| compound | space group | system | functional | remark | result |
|---|---|---|---|---|---|
| CdMgSSe | P3m1, #156 | - | PET-OMat-S+D3(BJ) (machine-learned potential) | - | average volume per atom 25 Å^3/atom |
| In2NiPdSn4 | P-3m1, #164 | - | DFT-r2SCAN | - | average DOS within approximately ±0.2 eV of the Fermi level 0.391 states/eV per atom |
| TiVGe4 | F222 | - | DFT-PBE | - | average DOS within approximately ±0.2 eV of the Fermi level 0.462 states/eV per atom; polycrystalline shear modulus in the Voigt-Reuss-Hill approximation 78.30 GPa; Young's modulus E in the Hill approximation 190.7 GPa |
| Ge2HfO8Zr | Amm2, #38 | on the lattice of HfZrTi2O8 | SCAN | - | me* 0.25 mₑ |
| O4Pb3Zn | P4mm, #99 | +1% uniaxial strain along [100], other dimensions held | r2SCAN+rVV10 | - | me* 0.47 mₑ |
| GePd2Pt2Si3 | Pm, #6 | - | SCAN | - | average DOS within approximately ±0.2 eV of the Fermi level 0.242 states/eV per atom |
| AlInS3 | R32, #155 | - | DFT-PBE | - | directional harmonic mean hole mass ⟨1/mh*⟩⁻¹ 0.690 mₑ; polycrystalline shear modulus in the Voigt-Reuss-Hill approximation 33.62 GPa; Young's modulus E in the Hill approximation 88.85 GPa; single-crystal elastic constant C11 137.7 GPa; single-crystal elastic constant C12 70.19 GPa |
| AlCdClS2 | P2/m, #10 | - | DFT (LDA) | - | directional harmonic mean hole mass ⟨1/mh*⟩⁻¹ 0.777 mₑ; polycrystalline shear modulus in the Voigt-Reuss-Hill approximation 21.44 GPa; Young's modulus E in the Hill approximation 56.48 GPa; Voigt-Reuss-Hill Poisson ratio ν_VRH 0.317; longitudinal acoustic velocity (polycrystalline average) 4.665 km/s |
| Hf2O8SiTi | Pm, #6 | - | rSCAN | - | computed direct band gap 2.299 eV |
| KLaO6Sn2 | P4/mmm, #123 | +2.4% biaxial strain in the (001) plane | HSE06@PBE | - | computed direct band gap 3.341 eV |
| Cd2SSe | R3m, #160 | +1.5% biaxial strain in the (0001) plane | DFT-r2SCAN | - | directional harmonic mean hole mass ⟨1/mh*⟩⁻¹ 0.333 mₑ |
| Ga3InP2Sb2 | R3m, #160 | - | SevenNet-0 (machine-learned potential) | - | polycrystalline shear modulus in the Voigt-Reuss-Hill approximation 18.97 GPa; Young's modulus E in the Hill approximation 50.12 GPa; single-crystal elastic constant C11 75.57 GPa; single-crystal elastic constant C12 35.40 GPa; single-crystal elastic constant C13 30.45 GPa; single-crystal elastic constant C33 77.30 GPa |
| BiHf2KO6 | Amm2, #38 | - | DFT-PBEsol | - | crystal density 8.249 g/cc; avg. NN distance rNN 2.136 Å; unit-cell edge length a 8.260 Å; unit-cell edge length b 5.772 Å; length of lattice vector c 5.920 Å; average of the 11 shortest interatomic distances from the Bi site 2.798 Å |
| ZrTaCu2 | P4mm | - | EAM (force field) | - | average volume per atom 15 Å^3/atom |
| GaO10Sb4V | Cm, #8 | -1.6% biaxial strain in the (001) plane | DFT-PBE | doubtful | directional harmonic mean hole mass ⟨1/mh*⟩⁻¹ 2.873 mₑ |
| Pd4Au3Ag | C2/m | +3% biaxial strain in the (100) plane | DFT-PBE | doubtful | strain energy Es 13.19 meV/atom |